## monoclinic HfO2 in No. 14, N-H pair (N_i–H_i), net spin moment: 0 μB for charge 0, 1 μB for charge -1
HISS results
remark: a lower electronic state was found; one charge is never the lowest (negative U); the host also self-traps holes; such values missed their lab check
vertical emission energy if radiative (hole capture at charge -1): 1.16 eV

## wurtzite AlN, (0001) film at +2% biaxial strain
r2SCAN+rVV10 results
remark: this method missed its lab check
electromechanical coupling kt²: 11.6 %

## sapphire (Al2O3), F dopant on an O site, charge 0, spin 1/2, about C2 symmetry, nucleus: Al with 5 O at 1.82 to 2.02 Å, with the most spin, mean of 2 alike
DD-PBE0 on HSE06 geometries results
remark: this charge is never the stable one
quadrupole coupling eQVzz/h of ²⁷Al: -5.48 MHz
net spin on the atom (in its Voronoi cell): 0.218 electrons

## BN in No. 216, hexagonal stacking inclusion, four layers thick, on (111), upper and lower faces combined
PBEsol on r2SCAN geometries results
remark: not checked against measurements
fault energy: 377 mJ/m²

## non-crystalline InGaZnO4, O atom (bonded to 1 In and 2 Ga; to 2 In and 2 Ga without the defect; 2.34 Å from the defect) at interstitial H (charge -1; as a hydroxyl; nearest metals Zn at 2.2 Å, Zn at 2.3 Å, Ga at 2.4 Å, In at 2.7 Å and In at 3.0 Å)
DFT (r2SCAN) results
remark: not checked against measurements; a learned potential made the glass; it may ionize in a larger cell; metals trap two of the electrons, and in HSE06 such forms are almost never as stable as charge +1; includes a lasting rearrangement of the glass; without the cell's charged background, about 0.2 eV higher per unit of positive charge; with the core hole its sign may differ
initial-state O 1s binding-energy shift (relative to its element's mean in the defect-free film): -0.10 eV
initial-state O 1s binding-energy shift (relative to the same atom without the defect): 0.00 eV

## gas-phase reaction Ta(OtBu)5 → Ta(OtBu)4 + OtBu
a collision-limit estimate on ωB97M-V//PBE0-D3(BJ) results
remark: not checked against measurements
log10 of an upper bound on the high-pressure rate constant in s⁻¹ (200 °C): -24.0
log10 of an upper bound on the high-pressure rate constant in s⁻¹ (300 °C): -15.9
log10 of an upper bound on the high-pressure rate constant in s⁻¹ (400 °C): -10.3

## Si-H-terminated α-cristobalite SiO2(101) (4.9 groups/nm²), reaction Si-H* + MoOCl4 → Si-(MoOCl4·H)*, 1.63 nm² supercell, gas pressure 10 Pa
transition-state theory on HSE06-D3(BJ)//r2SCAN+rVV10 results
remark: r2SCAN+rVV10 missed its lab check on sticking probabilities; with estimated vibrations
log10 of the rate constant of the reaction from the adsorbed state in s⁻¹ (250 °C): -1.7

## gas-phase dissociative electron attachment e⁻ + tBuCHO → (CH3)3CCO + H⁻, parent molecule: 2,2-dimethylpropanal
r2SCAN-D4//ωB97X-D3(BJ) results
remark: not checked against measurements
thermochemical threshold energy at 0 K: 2.94 eV

## Pca2_1 ZrO2 (101) slab in vacuum (8 cation layers), polar c axis, OH⁻ groups added to the positive face and H⁺ ions to the negative face, 1 of each per 37 Å² surface cell
HSE06 on r2SCAN+rVV10 geometries results
remark: not checked against measurements; sensitive to the arrangement of H
vacuum level at the polarization's positive face minus that at its negative face: 0.12 eV
change in ionisation energy from the bare film (from the bulk band edge, mean of both faces): -0.61 eV

## La-substituted wurtzite Ga0.75Sc0.25N (2.08% cation-site substitution), no applied stress, one quasirandom Ga35Sc12LaN48 supercell, single-domain homogeneous reversal by way of the h-BN-type structure
DFT (r2SCAN) results
remark: not checked against measurements
switching barrier: 280.9 meV per formula unit
energy of the reversed state relative to the start, with the dopants left in place: 7.0 meV per formula unit
spontaneous polarization (half the charge switched along c): 119.8 μC/cm²

## lone Zn atom on a free-standing graphene sheet with a 555777-type double vacancy
rev-vdW-DF2 on r2SCAN+rVV10 geometries results
remark: the same calculation in r2SCAN+rVV10 missed its lab check
binding energy (at its deepest site, against the free atom, positive if bound): 0.13 eV
energy relative to the free atom (at the transition state for passing through): 5.16 eV
energy relative to an adatom on the pristine sheet (at its deepest site): 0.00 eV
energy relative to an adatom on the pristine sheet (at the transition state for passing through): 5.29 eV

## a-Ga-Zn-O (cation ratio Ga:Zn = 1:5), O atom (bonded to 1 Ga and 2 Zn; 3.94 Å from the defect) at interstitial H (charge +1; as a hydroxyl; nearest metals Zn at 2.4 Å, Zn at 2.6 Å, Zn at 2.6 Å, Zn at 2.6 Å and Zn at 2.7 Å)
DFT (r2SCAN) results
remark: such values missed their lab check; a learned potential made the glass
quadrupole coupling C_Q of ¹⁷O: 4.22 MHz
field-gradient asymmetry η: 0.58